Calculated properties

PBEsol gives the band of the antisymmetric Si-O stretch of O bonded to two Si (one mode per cell) at the reacting site before the step O-SiMe3* + MoO2Cl2 → O-MoO2Cl* + SiMe3Cl (earlier: SiMe3(NMe2) binds at O-H and loses NMe2 as HNMe2) on Q³ α-cristobalite SiO2(101) surface (4.9 SiOH nm⁻²) (simulation cell of 1.6 nm²) a mean bond distance of the stretching bonds of 1.637 Å.
rev-vdW-DF2 predicts that the band of the symmetric Si-C stretch of CH3 bonded to Mo and Si (one mode per cell) at the reacting site before the step Cl* + SiMe3* → SiMe3Cl (earlier: SiMe3Cl dissociates at its bond to Cl) on bare Mo(110) (1.1 nm² cell) has a mean bond distance of the stretching bonds of 1.928 Å.
rev-vdW-DF2 predicts that the band of the symmetric N-H stretch of hydrogen-bonded NH2 bonded to Si (one mode per cell) at the reacting site after the step N-H* + SiMe3(NMe2) → N-SiMe3* + HNMe2 on β-Si3N4(10-10) with NH2 and NH coverages of 4.5 and 4.5 nm⁻² (simulation cell of 1.3 nm²) (remark: the product may have lower forms) has a mean bond distance of the stretching bonds of 1.028 Å.
r²SCAN+rVV10 predicts that the band of the C-C stretch of CH bonded to two C and Ru (the highest in wavenumber of 5 such; 2 modes per cell) at the reacting site after the step RuCp2 → Ru(C5H5)* + C5H5* on clean Ru(0001) (simulation cell of 1.0 nm²) (remark: the product may have lower forms) has a mean bond distance of the stretching bonds of 1.425 Å and a bond-projected interatomic force constant in Cartesian coordinates of 27.9 eV/Å².
rev-vdW-DF2 gives the band of the Hf-N stretch of N bonded to two C and Hf (mixed with the rock of CH3 bonded to C; 2 modes per cell) at the reacting site after the step Si-H* + Hf(NEtMe)4 → Si-Hf(NEtMe)3* + HNEtMe on Si(111), with one H on each top Si atom (1.2 nm² cell) (remark: the product may have lower forms) a mean bond distance of the stretching bonds of 2.021 Å.
r²SCAN+rVV10 predicts that the band of the Ir-C stretch of CH3 bonded to Al and Ir (one mode per cell) at the reacting site before the step Cl* + AlMe2* → AlMe2Cl (earlier: AlMe2Cl monomer dissociates at its bond to Cl) on clean Ir(111) (simulation cell of 1.0 nm²) has a mean bond distance of the stretching bonds of 2.169 Å and a bond-projected interatomic force constant in Cartesian coordinates of 6.0 eV/Å².